crystal & space group & case & theory & remark & result \\
\hline
BiSbIn$_{2}$O$_{6}$ & Pmn2$_{1}$ & +2% uniaxial strain along [001] & MS2 & - & calculated minimum direct band gap 2.146 eV \\
MgCdZn$_{2}$SeS$_{3}$ & Cm & - & HSE06 & - & highest Γ-point phonon frequency of the simulation cell 356.1 cm⁻¹; mixing enthalpy with respect to I$\bar{4}$2m MgCdZn$_{2}$Se$_{4}$ and I$\bar{4}$2m MgCdZn$_{2}$S$_{4}$ 4.534 meV per atom \\
ordered Mg$_{0.5}$Zn$_{0.5}$Se & P$\bar{4}$m2 & +0.75% shear strain between [100] and [001] & GW (G0W0@HSE06) & - & calculated minimum direct band gap 3.573 eV \\
NaRhCl$_{6}$ & R$\bar{3}$ & - & GGA-PBEsol & - & incompressibility 22 GPa \\
K$_{2}$PI$_{5}$ & I4mm & - & LDA & - & hole conductivity effective mass (directional harmonic mean) 0.851 mₑ \\
Tl$_{2}$HgSiSe$_{4}$ & I$\bar{4}$2m & +2.4% shear strain between [110] and [001] & r²SCAN & without LO-TO splitting & ω$_{max}$(Γ) 396 cm⁻¹ \\
AlGaTe5 & I-4 & - & vdW-DF-C09 & - & mean atomic volume 30.8 Å³ per atom \\
tetragonal silicon disulfide & - & +0.75% uniaxial strain along [110] & HSE06 & - & calculated minimum direct band gap 4.371 eV \\